According to r²SCAN, a neutral missing O atom (VO) in triclinic Cs4BeAl3Ti3O12(AsO4) in P1 (O-rich conditions) has a formation energy of 2.40 eV.
According to r2SCAN+rVV10, tetragonal Hg2SnS4 in I-4 has a net magnetization of 0.00 μB per atom.
According to HSE, monoclinic Cu2CdSnSe2S2 in C2 has a theoretical direct band gap of 0.95 eV, a ρ_calc of 5.21 g/cm3 and a formation energy ΔE_cp relative to the most competing phases of 3 meV/atom.
At the r2SCAN+U ΔSCF, scaled to measurement level, tetragonal SrLa2Y2Al2SiO12 in I41/acd shows an est. first 4f-to-5d transition energy of Ce(III) in absorption of 2.55 eV.
At the r²SCAN level, tetragonal Ti2Ge in P4/nmm shows a bulk modulus B_0 of 131 GPa.
According to r²SCAN, orthorhombic GaAlSiS4 in I222 has an enthalpy of formation of -0.81 eV/atom.
At the r²SCAN level, NaHf4N5 in R-3m shows a volume of 12.2 A^3/atom.
According to r2SCAN+rVV10, the (001) face of monoclinic TiTaO4 in P2/m has a γ_surf of 0.17 J/m2.
According to HSE, rhombohedral ordered RuTe0.5S1.5 in R3 has a theoretical direct band gap of 1.72 eV.
According to G0W0 with spin-orbit coupling, trigonal ZnAl2S4 (zinc thioaluminate) in P-3m1 has a theoretical E_g of 3.24 eV. Measurements on ZnAl2S4 (spinel, Fd-3m) find a band gap of 3.42 eV.
According to r2SCAN+rVV10, tetragonal Rb17BaMg9OF35 in I4mm has a bulk modulus B_0 of 54 GPa.
According to r2SCAN+rVV10, tetragonal FrGaTe2 in I4/mcm has a mean surface energy of the equilibrium morphology of 0.25 J/m2, an equilibrium crystal shape (ECS) flatness of 1, an elongation of the Wulff shape of 1.14, a Wulff shape sphericity Ψ of 0.95 and an energy of formation for a particle 5 nanometres in size of -0.736 eV/atom.